First-principles data

formula; symmetry; case; theory; remark; energy of formation [eV/atom]; measured
PbHg6S7; No. 160; -; DFT (PBE); -; -0.15; -
KLaZr2O6; No. 123; -; DFT-LDA; doubtful: it includes the strain energy of another functional's geometry; -3.57; -
Sc5AlN6; No. 12; -; r2SCAN meta-GGA; -; -2.03; -
GeSiN2O; No. 8; -; MACE-MPA-0 (machine-learned potential); -; -1.18; -
Na2ZnGeO4; No. 20; -; MACE-MPA-0+D3(BJ) (machine-learned potential); -; -1.90; -
Bi2InSb3S9; -; two-dimensional crystal; revPBE; doubtful: it includes the strain energy of another functional's geometry; -0.26; -
GaS; No. 186; -; DFT-LDA; doubtful: it includes the strain energy of another functional's geometry; -0.76; GaS (P63/mmc): formation enthalpy = -46.4 kcal/mol (298 K, combustion calorimetry)
hexagonal GeSb4Te7; P-3m1; -; PBE+D2; doubtful: it includes the strain energy of another functional's geometry; -0.12; formation enthalpy = -135.32 kJ/mol (layered tetradymite-like, 298 K, silver-saturated, extrapolated from 455-505 K, EMF of galvanic cells)
ScAlN2; No. 156; -; PET-OMat-S+D3(BJ) (machine-learned potential); -; -1.59; -
rock-salt VN; Fm-3m; -; MACE-MPA-0 (machine-learned potential); -; -1.04; formation enthalpy = -217.2 kJ/mol (298 K)
Nb2O5; No. 139; -; DFT-LDA; doubtful: it includes the strain energy of another functional's geometry; -2.80; Nb2O5 (phase not stated): formation enthalpy = -1905 kJ/mol (298 K)
In2GaAlSe6; No. 187; -; DFT (PBEsol); -; -0.46; -